Simulation summary

Compound, Space group, System, Theory, Remark, Calculated E_gap [eV]
BaMgAuZn, R3m, "(11-20) surface, 4.7 Å film", GGA-PBEsol, -, 0.00
CuPtSb, F-43m, "(110) face, film thickness 10.7 Å", HSE, -, 0.00
MgAg8In2, C2/m, "(110) face, film thickness 8.1 Å", r²SCAN, -, 0.00
KNa2VSe4, -, "(100) thin film, thickness: approx. 11 Å, indexing: ordered cell, substitution: S for outermost Se", MS1, -, 1.50
TiMo2NbC4, C2/m, -, HSE, -, 0.00
ordered Cd0.75Zn0.25S, R3m, "(11-20) face, film thickness 4.0 Å", HISS, -, 3.65
ordered InP0.2As0.8, I4/mmm, "(100) face, film thickness 4.0 Å", HSE, -, 0.00
Ge2Bi2Se5, P-3m1, "2D sheet, 1L nanosheet", MS0, -, 0.82
TiRhP, P-62m, "(10-10) surface, 5.4 Å film", vdW-DF-cx, doubtful: so small a gap may close between the k-points, 0.03
BaPb2Sc4O9, R-3m, -, DFT-LDA, -, 2.05
HgGeS, P3m1, "(11-20) face, film thickness 5.3 Å", HSE, -, 1.69
V4Rh, C2/m, -, DFT-LDA, -, 0.00
BaAl2Sn2, P4/nmm, "(100) face, film thickness 5.1 Å", HSE, -, 0.00
Ti5CN4, I4/mmm, "(110) surface, 8.4 Å film", HSE12s, -, 0.00
Ti2V2C3, C2/m, "(010) face, film thickness 4.5 Å", HISS, -, 0.00
CrFe3Ir4, I4/mmm, "(100) face, film thickness 3.7 Å", GGA-PBEsol, doubtful, 0.00
MgZn2WN4, I-42m, "(100) face, film thickness 9.4 Å", r²SCAN, -, 0.68
LaTaO4, Cmc21, "(110) surface, 7.6 Å film", GGA-PBEsol, -, 3.92
PbCdBr2I2, C2/m, -, HSE06+D3(BJ), -, 3.36
BaAgF5, P-1, -, HISS, -, 4.00
ScZrSnC, P-6m2, "(11-20) face, film thickness 5.0 Å", HSE03, -, 0.00
Ir2Ni8Zn, C2/m, "(001) face, film thickness 10.9 Å", optB88-vdW, -, 0.00
double perovskite La2ZnPtO6, -, -, HSE, -, 3.34
La3ZnIn2, P-3m1, "(10-10) face, film thickness 9.4 Å", N12, -, 0.00